Calculated properties

gas-phase ion-pair formation e⁻ + TiMeCl3 → TiMeCl2⁺ + Cl⁻ + e⁻; B2GP-PLYP-D3(BJ)//ωB97X-D3(BJ) (remark: not checked against measurements); 0 K thermochemical threshold energy: 8.98 eV
gas-phase dissociative ionization e⁻ + SiH3(iBu) → SiH2(iBu)⁺ + H + 2 e⁻; CCSD(T)//ωB97X-D3(BJ) (remark: not checked against measurements); 0 K thermochemical threshold energy: 10.70 eV
the gas-phase dissociative ionization e⁻ + SiH(OH)2 → Si(OH)2⁺ + H + 2 e⁻; r2SCAN-D4//ωB97X-D3(BJ) (remark: not checked against measurements); 0 K thermochemical threshold energy: 10.74 eV
the gas-phase dissociative electron attachment e⁻ + BH(OMe) → BH + OCH3⁻; ωB97M-V//ωB97X-D3(BJ) (remark: not checked against measurements); 0 K thermochemical threshold energy: 3.53 eV
gas-phase dissociative ionization e⁻ + Ti(MeCp)F3 → Ti(MeCp)F2 + F⁺ + 2 e⁻; ωB97M-V//ωB97X-D3(BJ) (remark: not checked against measurements); 0 K thermochemical threshold energy: 22.64 eV
the gas-phase dissociative electron attachment e⁻ + Co(NH2)(chd) → Co(chd)⁻ + NH2, chd: 1,3-cyclohexadiene; B2GP-PLYP-D3(BJ)//ωB97X-D3(BJ) (remark: not checked against measurements; a ground state's spin is unsure; spin-contaminated); 0 K thermochemical threshold energy: 2.87 eV
gas-phase negative ion formation via e⁻ + GeOCl → GeCl⁻ + O; PBE0-D3(BJ)//ωB97X-D3(BJ) (remark: not checked against measurements); 0 K thermochemical threshold energy: 2.65 eV
gas-phase dissociative ionization e⁻ + BiMe3 → BiMe2⁺ + CH3 + 2 e⁻; r2SCAN-D4//ωB97X-D3(BJ) (remark: not checked against measurements); 0 K thermochemical threshold energy: 9.23 eV
the gas-phase dissociative electron attachment e⁻ + CHCl → CCl⁻ + H; CCSD(T)//ωB97X-D3(BJ) (remark: not checked against measurements; a ground state's spin is unsure; spin-contaminated); 0 K thermochemical threshold energy: 2.13 eV
the gas-phase dissociative ionization e⁻ + TiF3 → TiF2⁺ + F + 2 e⁻; B2GP-PLYP-D3(BJ)//ωB97X-D3(BJ) (remark: not checked against measurements); 0 K thermochemical threshold energy: 14.20 eV
the gas-phase dissociative electron attachment e⁻ + SiEt2Cl → SiEtCl + C2H5⁻; B2GP-PLYP-D3(BJ)//ωB97X-D3(BJ) (remark: not checked against measurements); 0 K thermochemical threshold energy: 2.58 eV
gas-phase dissociative electron attachment e⁻ + GaCl(OEt) → Ga(OEt) + Cl⁻; r2SCAN-D4//ωB97X-D3(BJ) (remark: not checked against measurements); 0 K thermochemical threshold energy: -1.19 eV